According to r²SCAN+U, Ca4NiO5 [Pmn21] has a maximum local magnetic moment of 1.68 μ_B, a μ0M of 0.00 T and a ferromagnetic stabilization energy relative to the lowest competing magnetic order of -30 meV per magnetic atom.
At the r2SCAN level, AgAlO2 [P2/m] shows a rigidity modulus of 24 GPa and a Young's modulus (Y) of 65 GPa.
At the r²SCAN+rVV10 level, monoclinic Pd9Cu3Rb8S16 [P2/m, monoclinic] shows a mass density of 4.54 g/cm³, a decomposition energy (negative if stable) of 28 meV/atom and an E_coh per atom of 3.80 eV/atom.
At the r2SCAN level, monoclinic Ga3Ge2 [C2/m, monoclinic] shows a formation enthalpy of 0.05 eV/atom.
According to r²SCAN+rVV10, monoclinic SnCr2Se5 [C2, monoclinic] has a formation enthalpy of -0.68 eV/atom.
According to PBEsol, rhombohedral Nb3Mg5O12 [R3c, rhombohedral] has a mass density of 4.53 g/cm³ and a density of states at the Fermi level of 0.14 per eV per atom.
At the PBEsol level, Mn2GaN [P63/mmc] shows a mass density of 7.55 g/cm³ and a decomposition energy (negative if stable) of 52 meV/atom.
According to r2SCAN, the (11-21) hexagonal Pb3Zr8MgC6 surface [P6_3/mcm, hexagonal] has a specific surface energy of 1.76 J m⁻².
At the r²SCAN+rVV10 level, CrSeAt [Pmmn] shows a calculated band-gap energy of 0.19 eV.
According to r²SCAN+U+rVV10, monoclinic Ti2O3 [C2/c, monoclinic] (remark: the magnetic order is undecided) has a maximum local magnetic moment of 0.61 μ_B, a μ0M of 0.00 T and a ferromagnetic stabilization energy relative to the lowest competing magnetic order of -0.7 meV per magnetic atom.
According to r2SCAN, orthorhombic Ga3Mn4Nb2C3 [Cmcm, orthorhombic] has a maximum local magnetic moment of 2.69 μ_B, a μ0M of 0.86 T, a Fermi-level spin polarization magnitude of 19 % and a ferromagnetic stabilization energy relative to the lowest competing magnetic order of 16 meV per magnetic atom.
At the r2SCAN level, orthorhombic ScCa2S4 [Cmmm, orthorhombic] shows a formation enthalpy of -2.00 eV/atom.
At the PBEsol+DMFT at 600 K with a fixed double counting, paramagnetic level, hexagonal Mn2SiC [P6_3/mmc, hexagonal] (double counting: fixed, bands: pbesol, kelvin: 600) shows a paramagnetic DMFT band gap of 0.0 eV, a DMFT mass renormalization of 3.32, a Sommerfeld parameter γ per f.u. in dynamical mean-field theory (DMFT) of 70.4 mJ/(mol K²), a largest dynamically screened local magnetic moment along a single axis in the paramagnetic phase (DMFT) of 1.33 μ_B and a largest DMFT instantaneous on-site magnetic moment (z component) of 2.27 μ_B.
According to r2SCAN, FeSi-type CrSi (remark: the magnetic order is undecided) has a maximum local magnetic moment of 2.04 μ_B, a μ0M of 0.28 T, a Fermi-level spin polarization magnitude of 6 % and a ferromagnetic stabilization energy relative to the lowest competing magnetic order of -20.9 meV per magnetic atom.
According to r2SCAN, orthorhombic Sr2Ge2Si [Immm, orthorhombic] has a cell volume per atom of 28.4 Å³/atom.
According to r2SCAN, TiTa3N6 [F222] has a cell volume per atom of 11.8 Å³/atom.
At the r²SCAN+rVV10 level, monoclinic SnPb3AuKRbCs [Pc, monoclinic] shows a cell volume per atom of 39.0 Å³/atom.
At the r2SCAN level, Y2Zr2O7 [Cm] shows a magnetization M of 0.00 μB per atom.
According to r2SCAN, cubic Sn8Pd9CoHf8 [F-43m, cubic] (remark: the magnetic order is undecided) has a magnetization M of 0.00 μB per atom.
At the r2SCAN level, Cu2ZnO4 [I41/a] shows a magnetization M of 0.00 μB per atom.
At the r2SCAN level, trigonal Fe6TaZr2 [P-3m1, trigonal] shows a maximum local magnetic moment of 2.48 μ_B, a μ0M of 1.00 T, a Fermi-level spin polarization magnitude of 6 % and a ferromagnetic stabilization energy relative to the lowest competing magnetic order of 52 meV per magnetic atom.
According to r²SCAN+rVV10, trigonal Ni3TiSb4 [P-3m1, trigonal] has a magnetization M of 0.00 μB per atom.
According to r2SCAN, Li4Mn4CN2S [Pnc2] has a magnetization M of 0.00 μB per atom.
As measured, TiBa2Si2O8 (P4bm) has a density of 4.45 g/cm³ (fresnoite, single crystal). At the HSE06 level, tetragonal TiBa2Si2O8 [P4bm, tetragonal] shows a calculated min. direct gap of 6.00 eV, a mass density of 4.39 g/cm³ and a decomposition energy (negative if stable) of -12 meV/atom.
At the r2SCAN level, tetragonal Y2Si [I4/mmm, tetragonal] shows a formation enthalpy of -0.48 eV/atom.
According to r2SCAN, SmAgUO5 [P-1] has a formation enthalpy of -2.88 eV/atom.
At the r2SCAN level, orthorhombic GaFe5 [Cmmm, orthorhombic] shows a mass density of 7.99 g/cm³, a decomposition energy (negative if stable) of 23 meV/atom, an E_coh per atom of 4.43 eV/atom and a density of states at the Fermi level of 0.52 per eV per atom.
According to r2SCAN, triclinic ZnSr2I6 [P-1, triclinic] has a formation enthalpy of -1.51 eV/atom.
According to r²SCAN+U, Cu15Fe3Sc16AlTiO38N [P3] has a mass density of 4.57 g/cm³ and a decomposition energy (negative if stable) of 52 meV/atom.
According to PET-MAD, harmonic, on a structure that the potential relaxed and DFT didn't, orthorhombic Nb2RuO6 [Pbcn, orthorhombic] has a frequency of the softest zone-centre optic mode with a machine-learning interatomic potential (negative when imaginary) of 78 cm⁻¹, a highest Γ-point phonon frequency without LO-TO splitting (machine-learning potential) of 731 cm⁻¹, a lowest cell-doubling zone-boundary phonon frequency (MLIP, imaginary modes shown as negative) of 40 cm⁻¹, an imaginary soft-mode frequency from an ML potential (most negative value, 0 if none) of 0 cm⁻¹, a highest phonon wavenumber calculated with a machine-learning force field of 745 cm⁻¹ and an average phonon frequency from a machine-learning interatomic potential of 359 cm⁻¹.
According to r2SCAN, Zn2MoO5 [Pnma] has a mass density of 4.43 g/cm³, a decomposition energy (negative if stable) of 82 meV/atom and an E_coh per atom of 4.66 eV/atom.
According to r2SCAN, monoclinic KGeSe3 [Cc, monoclinic] has a magnetization M of 0.00 μB per atom.